First-principles data

DFT-HSE06 run on monoclinic ZrO2, C substitutional on O (C_O), charge -1, spin 1/2, on the O site with 4 Zr at a mean 2.21 Å, about C1 symmetry, nucleus: O with 4 Zr at 2.16 to 2.25 Å, 2.69 Å from the atom with the most spin (remark: this charge is never the stable one) finished: N_p↑ − N_p↓ in the atom's PAW sphere = 0.022 electrons
LAK on r2SCAN geometries run on amorphous InGaZnO4 of low density (5.24 g/cm³), Ga atom (bonded to 4 O; 3.61 Å from the defect) at interstitial H (charge -1; as H on metal; nearest metals In at 1.7 Å, Ga at 2.7 Å, Zn at 3.0 Å, Zn at 3.3 Å and Ga at 3.5 Å) (remark: such values missed their lab check; a learned potential made the glass; usually not the lowest form at this charge) finished: C_Q (e²qQ/h) of ⁷¹Ga = -9.9 MHz
DFT-HSE06 run on α-Al2O3, interstitial W atom (W_i), ground-state structure at each charge state q (remark: the same atoms are lower as another defect; a doubtful state; not checked against measurements) finished: lowest eigenvalue of the elastic dipole tensor in charge state +4, with the Fermi level at the VBM (positive for lattice expansion) = 27.0 eV, middle principal elastic dipole moment at charge +4, Fermi level at VBM (sign convention: positive expands the crystal) = 27.0 eV, P_max(q = +4, E_F = E_VBM), largest eigenvalue of the elastic dipole tensor (positive = expansion) = 65.9 eV
HSE06 (partly with r2SCAN force constants) + T-matrix and Boltzmann transport run on 4H-SiC in P63mc, Cr on C's site, 4H polytype, quasi-cubic (k) C site, charge +1, 3 unpaired electrons, Cr relaxed off the site, like an interstitial beside a vacancy, no free-carrier scattering, averaged over directions (remark: the same calculation in r2SCAN missed its lab check on dopants that give free carriers; the defect's scattering is probably a little low; leaves out scattering by the defect's spin or reorientation; from a small supercell, whose images affect the defect strongly) finished: lattice thermal conductivity at 300 K for a defect concentration of 1 × 10¹⁷ cm⁻³ = 468 W/(m·K), lattice thermal conductivity κ_L (300 K, 1e18 defects/cm³) = 441 W/(m·K), 300 K lattice thermal conductivity at a defect density of 1E19 cm-3 = 324 W/(m·K), phonon thermal conductivity at 300 K and a defect density of 1 × 10²⁰ cm⁻³ = 159 W/(m·K)
B3LYP-D4/C-PCM run on second intermediate in the aqueous cleavage of the Si-O bond of Si(OH)2F-OSiH3 (a cluster model of SiO2) by H3PO4 with H3O⁺, 3 further explicit waters, etchant at 1 mol/L, its parts already together, associative path; at this point: adduct finished: distance between the central Si and the leaving O = 1.755 Å
a collision-limit estimate on CCSD(T)//PBE0-D3(BJ) run on gas-phase reaction Hf(OMe)4(OH2) → Hf(OMe)4 + H2O (remark: not checked against measurements) finished: log10 k_∞ (s⁻¹), upper bound, 200 °C = 12.2, log10 k_∞ (s⁻¹), upper bound, 300 °C = 12.9
scalar-relativistic r2SCAN run on isolated neutral He–Bi atom pair, pair potential normalized to the Coulomb repulsion of the bare nuclei, lowest electronic state obtained (remark: not checked against measurements; lacks spin-orbit coupling, which matters here) finished: screening function of the repulsive pair potential at 3.25 Å = 6.26e-05
r2SCAN ΔSCF run on beta-Si3N4 in P63/m, pair made of a P substitutional on Si and a B substitutional on Si (P_Si–B_Si), charge 0, atom: N with 1 P at 1.63 Å, 1 Si at 1.76 Å and 1 B at 1.77 Å, 1.6 Å from the defect (remark: such values missed their lab check) finished: N 1s binding energy shift with respect to the corresponding site in the pristine bulk = 0.28 eV, N 1s BE shift referenced to the mean over N sites in the pristine host = 0.38 eV, initial-state contribution to the N 1s core-level shift relative to the same site in the perfect crystal = 0.47 eV, final-state term of the N 1s CLS (referenced to the equivalent site in the defect-free bulk) = -0.19 eV
B2GP-PLYP-D3(BJ)//ωB97X-D3(BJ) run on loss of O⁻ from NiO2 on gas-phase electron attachment to leave neutral NiO (remark: not checked against measurements; a ground state's spin is unsure; spin-contaminated) finished: thermochemical reaction threshold ΔE(0 K) = 1.85 eV
r2SCAN+rVV10//rev-vdW-DF2 run on CHC* → C2* + H* on C49 TiSi2(021) (Si-terminated, a < c < b setting) (remark: the same calculation in rev-vdW-DF2 missed its lab check) finished: activation barrier relative to the adsorbed reactant = 1.29 eV
PBEsol + defect scattering theory run on Al3V in I4/mmm, interstitial Al, D022 structure (remark: not checked against measurements; only the initial slope, as a whole at.% may add far less; may not be converged with the cell's size; a host atom left its site as it relaxed) finished: orientationally averaged specific residual resistivity (dilute limit) = 73.4 μΩ cm per at.%
r2SCAN+rVV10 run on OH-terminated amorphous SiO2 (4.1 OH nm⁻²), reaction O-[C8H11O2Si]* + HfCp(NMe2)3 → O-Hf(C5H5)(NMe2)2* + [C8H11O2Si]NMe2 (HfCp(NMe2)3 = (cyclopentadienyl)tris(dimethylamido)hafnium) at a full inhibitor layer of trimethoxy(phenyl)silane (bound by SiPh(OMe)3 + H* → SiC8H11O2* + CH4O; 2.1 per nm²), 1.45 nm² of surface per supercell (remark: one patch of a glass that a learned potential made; the slab has a lower form) finished: reacting Si-N distance at the transition state = 2.40 Å, reacting Hf-O distance at the transition state = 4.14 Å, reacting Si-O distance at the transition state = 1.70 Å, reacting Hf-N distance at the transition state = 2.21 Å